Simulation summary

Formula	Functional	Remark	ΔH^‡(298 K), single step [kJ/mol]	Δ‡S (one step, 298 K, 1 bar) [J/(mol K)]
the gas-phase reaction Zr(NMe2)3(O2CH) → ZrH(NMe2)3 + CO2	PBE0-D3(BJ)	not checked against measurements; the saddle lies below the separated products	175.9	-1